We ran rev-vdW-DF2 on the reaction Ru(PhEt)(chd)* → Ru(cyclo[CH2CHCHCHCHCH])(PhEt)* + H* on Ru(0001) precovered with 5.0 O per nm² (1.59 nm² cell, PhEt: ethylbenzene, chd: 1,3-cyclohexadiene) (remark: this method missed its lab check on clean surfaces' barriers) and found that its activation barrier from the adsorbed reactant is 1.46 eV and its energy of the transition state less that on the clean surface, both relative to the gas is 0.40 eV.

We ran optB88-vdW//rev-vdW-DF2 on the dissociation of adsorbed CCH2CHC into adsorbed CCHCHC and H on Ir(111) (remark: the same calculation in rev-vdW-DF2 missed its lab check) and found that its activation barrier from the adsorbed reactant is 0.90 eV.

When the reaction W((CH3)3CN)(N(CH3)2)2* → W(N(CH3)2)2* + (CH3)3CN* on Si-terminated tetragonal WSi2(112) is calculated with r2SCAN+rVV10//rev-vdW-DF2 (remark: the same calculation in rev-vdW-DF2 missed its lab check), the activation barrier from the adsorbed reactant is 1.24 eV.

When CCCHCHCCO* → CCHCHCC* + CO* on Mo(111) is calculated with optB88-vdW//rev-vdW-DF2 (remark: the same calculation in rev-vdW-DF2 missed its lab check; the saddle has no imaginary mode on a rigid slab), the activation barrier from the adsorbed reactant is 0.68 eV.